Simulation summary

When BiMg3Sb [C2/m, No. 12] is calculated with PBEsol, the ρ_calc is 5.028 g/cc, the mean NN distance is 2.898 Å, the unit-cell edge length a is 16.55 Å, the unit-cell parameter b is 4.611 Å, the c is 7.961 Å and the cell angle beta (conventional cell) is 118.7 deg.
Experiment gives unstrained Pd (cubic, Fm-3m) a density of 12.02 g/cm³ (293 K). We ran PBEsol on fcc palladium (+2.25% biaxial strain in the (001) plane) and found that its ρ_calc is 12.04 g/cc, its mean NN distance is 2.724 Å, its shortest Pd nearest-neighbour distance is 2.724 Å, its distance from palladium to the furthest atom in its first coordination sphere is 2.801 Å and its lattice strain perpendicular to the (001) planes is -3.441 %.